Calculated properties

At the DFT-r2SCAN level, silver cobaltite (AgCoO2) [No. 166] (+4.5% [0001]/[11-20] shear strain) shows a lowest optical phonon at the zone centre (negative if imaginary) of 86.75 cm⁻¹. Experiment gives unstrained AlSb (F-43m) an electron mass of 0.39 m_e (300 K). At the DFT-PBEsol level, AlSb [F-43m] (+1.2% biaxial strain in the (111) plane) shows a mean electron effective mass of 0.16 electron masses. According to DFT-PBEsol, CdZrH6 [R-3m] has a density of states within about 0.2 eV of the Fermi level of 0.163 states/eV per atom. At the DFT-PBE level, Pt6ZnAl [No. 123] shows a density of states within about 0.2 eV of the Fermi level of 0.752 states/eV per atom.